Calculated properties

GeSi in #216, struck Si lattice atom, bonded to 4 Ge, 144-atom cell at 0 K, kicked about 3° off [-1-1-1], 68° from pointing at a bonded neighbour, on a line that passes 2.1 Å from the Ge atom 4.1 Å ahead, one trajectory after a recoil of 9.95 eV
functional: r2SCAN molecular dynamics
recoil atom kinetic energy after 415.33 fs: 0.01 eV